First-principles data

Re2Ir3Zn (P4/mmm)
functional: HLE17
mean density of states in a window of roughly ±0.2 eV centred on EF: 0.755 states/eV per atom

Hf4TiBN4 (I4/m)
functional: vdW-DF2
mean density of states in a window of roughly ±0.2 eV centred on EF: 0.309 states/eV per atom

BaSiBi2 (Cmcm)
functional: DFT (LDA)
remark: doubtful
mean density of states in a window of roughly ±0.2 eV centred on EF: 0.375 states/eV per atom

Ba2RuFeO6 (Fm-3m), +0.75% strain applied along the [111] axis
functional: DFT-PBEsol
mean density of states in a window of roughly ±0.2 eV centred on EF: 0.701 states/eV per atom
spin polarization around the Fermi energy: 60.17 %
largest local magnetic moment (spin contribution): 3.710 μB
energy relative to the unstrained structure: -4.133 meV/atom
uniaxial stress (tension positive): 1.462 GPa